compound & symmetry & functional & formation energy from the elements [eV/atom] \\
\hline
Li$_{5}$Cr$_{2}$V$_{5}$O$_{12}$ & P1 & r2SCAN+U & -2.39 \\
TlBO$_{2}$ & R$\bar{3}$c & r²SCAN & -1.93 \\
Sr4Mg2B3C9O15N9 & R3 & HSE & -1.61 \\
Cs$_{2}$TlCuSiTe$_{4}$ & P2$_{1}$2$_{1}$2$_{1}$ & HSE & -0.63 \\